When the reaction [C5H7O2]* + RuCpEt(CO)2 → Et* + [C5H7O2]Ru(C5H5)(CO)2* (RuCpEt(CO)2 = dicarbonyl(cyclopentadienyl)(ethyl)ruthenium) at a full inhibitor layer of acetylacetone (enol) (bound by Hacac → C5H7O2* + ½ H2; 3.4 per nm²) on bare TiN(100) (1.78 nm² cell) is calculated with r2SCAN+rVV10 (remark: not checked against measurements; from a constrained structure, not a true saddle), the ETS − E(separated reactants) is 4.17 eV.
We ran optB88-vdW//r2SCAN+rVV10 on the reaction MoO2Cl2 → MoO2Cl2* (between the inhibitors) at a full inhibitor layer of pyridine (bound by pyridine → C5H4N* + ½ H2; 4.6 per nm²) on bare Mo(110) surface (1.54 nm² supercell) (remark: not checked against measurements; the inhibitors move aside, over an unknown barrier; the top may be a constrained point on the way into the layer; the top may be too high) and found that its ETS − E(separated reactants) is -0.32 eV.
When the reaction [C4H9S]* + Ru(EtCp)2 → EtCp* + [C4H9S]Ru(EtCp) (Ru(EtCp)2 = bis(ethylcyclopentadienyl)ruthenium) at a full inhibitor layer of butanethiol (bound by BuSH → C4H9S* + ½ H2; 5.7 per nm²), less one molecule per cell, on 0.25 ML O(hcp)/Ru(0001) in the (2×2) phase (1.76 nm² supercell) is calculated with optB88-vdW//r2SCAN+rVV10 (remark: not checked against measurements; an inhibitor lifts off the surface, over an unknown barrier; from a constrained structure, not a true saddle; the reference layer relaxed to a lower form), the ETS − E(separated reactants) is 4.22 eV and the activation energy from the adsorbed state is 5.04 eV.
We ran optB88-vdW//r2SCAN+rVV10 on the reaction AlHMe2 → AlHMe* + Me* (AlHMe2 = hydridodimethylaluminium) at a full inhibitor layer of butanethiol (bound by BuSH → C4H9S* + ½ H2; 6.1 per nm²) on bare Cu(111) surface (1.48 nm² supercell) (remark: not checked against measurements; from a constrained structure, not a true saddle; the inhibitors move aside, over an unknown barrier; the top may be a constrained point on the way into the layer) and found that its ETS − E(separated reactants) is 1.47 eV and its transition-state energy difference between the inhibited and uninhibited surfaces (inhibited − uninhibited, each at its best site) is 2.21 eV.
When the reaction O-H* + MoO2Cl2 → O-MoO2Cl* + HCl at a full inhibitor layer of 3-hexyne (bound by hexyne + H* → C6H11*; 2.5 per nm²), less one molecule per cell, on a-HfO2 slab with 6.7 surface OH per nm² (1.19 nm² supercell) is calculated with optB88-vdW//r2SCAN+rVV10 (remark: not checked against measurements; from a constrained structure, not a true saddle; one patch of a glass that a learned potential made), the ETS − E(separated reactants) is -1.02 eV and the transition-state energy difference between the inhibited and uninhibited surfaces (inhibited − uninhibited, each at its best site) is -0.06 eV.
We ran optB88-vdW//r2SCAN+rVV10 on the reaction Ru(tmm)(CO)3 → RuC7H6O3* (in which its C bonds to the surface's O; Ru(tmm)(CO)3 = tricarbonyl(trimethylenemethane)ruthenium) on bare noncrystalline Al2O3 (1.11 nm² supercell) (remark: r2SCAN+rVV10 missed its lab check on barriers; one patch of a glass that a learned potential made) and found that its ETS − E(separated reactants) is -0.68 eV.
We ran r2SCAN+rVV10 on the reaction Hf(NMe2)4 → C8H23HfN4* + H* (by C-H scission; Hf(NMe2)4 = tetrakis(dimethylamido)hafnium) at a full inhibitor layer of butylphosphonic acid (bound by BuPO3H2 → PC4H10O3* + ½ H2; 5.4 per nm²), less one molecule per cell, on bare Co(0001) surface (1.47 nm² supercell) (remark: not checked against measurements; from a constrained structure, not a true saddle) and found that its ETS − E(separated reactants) is 3.32 eV and its activation energy from the adsorbed state is 3.93 eV.
When the reaction MoCp2H2 → MoH(C5H5)2* + H* (MoCp2H2 = bis(cyclopentadienyl)dihydridomolybdenum) at a full inhibitor layer of aniline (bound by aniline → C6H6N* + ½ H2; 2.7 per nm²) on bare W(110) surface (1.48 nm² supercell) is calculated with rev-vdW-DF2//r2SCAN+rVV10 (remark: not checked against measurements; a higher saddle may lie on the way; from a constrained structure, not a true saddle; other bonds change too; the inhibitors move aside, over an unknown barrier; the top may be a constrained point on the way into the layer), the ETS − E(separated reactants) is 0.27 eV and the transition-state energy difference between the inhibited and uninhibited surfaces (inhibited − uninhibited, each at its best site) is 4.75 eV.